DFT results

Fe2CoGe in P4/mmm, tetragonal was studied in r2SCAN (remark: doubtful), where its elastic constant C44 equals 91.57 GPa, its Poisson's ratio (Hill) equals 0.289, its longitudinal sound velocity vl (polycrystalline) equals 5.306 km s⁻¹, its shear sound speed (polycrystalline) equals 2.890 km s⁻¹ and its Debye temperature (elastic) equals 416.5 K.